Calculated properties

barium tin oxide (Ba3SnO5) (space group I4/mcm, #140) / GGA-PBEsol / elastic constant C44 44.48 GPa / highest zone-centre vibration of the computed cell 681.8 cm⁻¹